rev-vdW-DF2 predicts that the reaction AlH(CH3)2I* → AlH(CH3)2* + I* on Al-terminated Al3Ta(110) (remark: the barrier may be too low, as DFT didn't follow the whole path) has a dTS(Al-I), breaking bond of 3.54 angstrom, a magnitude of the imaginary vibrational wavenumber at the saddle point, slab kept rigid of 46 1/cm, a net Bader charge of the adsorbate at the transition state of -1.16 e and a ZPE(TS) − ZPE(reactant state) of -0.03 eV.